Crystal & Case & Functional & Remark & Change in transition-state energy from the clean surface, with both energies relative to the gas [eV] \\
\hline
(CH3)2NNH2(a) → CH3N(CH2)NH2(a) + H(a) on Ru(0001) precovered with 1.3 hexafluoroacetylacetonato ligands/nm² & 1.59 nm² cell, hfac: hexafluoroacetylacetonate & rev-vdW-DF2 & this method missed its lab check on clean surfaces' barriers; the clean surface's cell may differ in width & -0.67 \\